formula & space group & system & functional & remark & result \\
\hline
gas-phase dissociative ionization e⁻ + SiH2(OMe)2 → SiH(OMe)2⁺ + H + 2 e⁻ & - & - & ωB97M-V//ωB97X-D3(BJ) & not checked against measurements & thermochemical threshold at 0 K 10.29 eV \\
polar orthorhombic ZrO$_{2}$ (space group 29) with cation-site La at 6.25% and compensating O vacancies on 1.56% of the O sublattice & - & stress-free, one quasi-random Zr30La2O63 cell & r²SCAN+rVV10 & not checked against measurements & unit-cell parameter a 5.300 Å; b-axis lattice constant 5.087 Å; cell length c 5.129 Å \\
cristobalite-like GeSe$_{2}$ & I-42d & B-for-Se substitution & r²SCAN+rVV10 & - & B–Se nearest-neighbour bond length for charge -1 1.91 Å; B dopant offset from the lattice site at q = -1 1.31 Å; B–Se nearest-neighbour bond length for charge -3 1.83 Å; B dopant offset from the lattice site at q = -3 0.49 Å \\
the reaction CO2* → CO* + O* on Ru(10-11) & - & - & harmonic transition-state theory on RPBE//rev-vdW-DF2 & - & log10 of the reverse rate constant in s⁻¹ at 300 °C, per site at unit coverages -0.4; log₁₀ of the surface reaction probability per collision from the gas phase at 300 °C -4.9 \\
Mg-doped monoclinic Hf$_{0.5}$Zr$_{0.5}$O$_{2}$ (P21/c) with Mg on 3.12% of cation sites and charge-compensating vacancies on 1.56% of O sites & - & clamped to the polar phase's (001) plane at 0% biaxial strain, in its own lowest orientation, one quasi-random Zr16Hf15MgO63 cell & HSE06 on r²SCAN+rVV10 geometries & not checked against measurements & total energy difference with respect to the Pca2_1 ferroelectric film -54.3 meV per formula unit \\
ZrSi$_{2}$ & Cmcm & zirconium atoms randomly occupying silicon lattice sites, 5.9 per 100 lattice sites, or 9% of the Si sites & PBEsol & the lattice partly rebuilt itself on relaxing & closest Zr···Zr contact 2.74 Å; shortest Zr–Si distance 2.49 Å; closest Si···Si contact 2.33 Å \\
oxygen vacancy (V_O) in amorphous indium gallium zinc oxide with In:Ga:Zn = 2:1:3 & - & 162-atom sample no. 3 & r2SCAN & a learned potential made the glass; not checked against measurements; a lower path may be missing & percolation barrier for migration, referenced to the deepest site, charge +2 1.34 eV \\
aqueous conversion of [GaCl3(H2O)] (tetrahedral, singlet) to [GaCl3(H2O)3] (octahedral, singlet) & - & balanced by liquid water & ωB97M-V/SMD//B3LYP-D4 with 12 explicit outer waters and a learned potential's vibrations & not checked against measurements; unsure by about 10 kJ/mol & standard Gibbs free energy change at 25 °C 1.0 kJ mol⁻¹ \\